Simulation summary

HSE06 run on Ca3Ag3As2Sb (P31m, trigonal), neutral antisite silver on the calcium sublattice (AgCa), pure-element reservoirs, 27-atom supercell (remark: doubtful: it includes the strain energy of another functional's geometry) finished: defect formation enthalpy ΔHf = 2.96 eV